| Crystal | Case | Method | Remark | log10 kf(200 °C) in s⁻¹ | log10 kf(300 °C) in s⁻¹ | log10 kf(400 °C) in s⁻¹ | log10 kb (s⁻¹ per site, unit coverages) at 300 °C |
|---|---|---|---|---|---|---|---|
| HCOOH* → COOH* + H* on Ru(0001) precovered with 2.9 tmm nm⁻² | 1.02 nm² cell, tmm: trimethylenemethane | harmonic transition-state theory on r2SCAN+rVV10//rev-vdW-DF2 | the same calculation in rev-vdW-DF2 missed its lab check on clean surfaces' barriers; the barrier may be far too high, as the top wasn't joined to the reactant; no saddle, as the path falls straight to the products | 7.6 | 8.6 | 9.2 | 3.8 |
| the reaction AlH2(N(CH3)3)* → AlH(N(CH3)3)* + H* on Al/Cu-terminated θ-CuAl2(101) | - | harmonic transition-state theory on r2SCAN+rVV10//rev-vdW-DF2 | the same calculation in rev-vdW-DF2 missed its lab check on barriers | 12.4 | 12.6 | 12.7 | 9.1 |